First-principles data

Crystal; Case; Functional; Remark; Result
interstitial O near the interface of amorphous Al2O3 on amorphous SiO2; 5.5 Å into the amorphous SiO2 from interface 1, bonded to 2 Si at charge +1, bonded to 2 Si at charge -2; TASK; "one site in one model; one charge is only metastable; the defect moves or rebonds away from this site; not converged with the cell's size; the same calculation in HSE06 missed its lab check"; transition level above valence band of amorphous Al2O3 (+1/0) -0.11 eV
interstitial O near the interface of amorphous Al2O3 on amorphous In3GaZn2O8; 5.0 Å into the amorphous Al2O3 from interface 2, bonded to 2 Al + 1 O at charge 0, bonded to 3 Al at charge -2; hybrid DFT (HSE06); "one site in one model; a metastable level; its depth differs with its charge; this method missed its lab check"; "transition level above valence band of amorphous Al2O3 (-1/-2) 1.20 eV; transition level below conduction band of amorphous Al2O3 (-1/-2) 4.24 eV"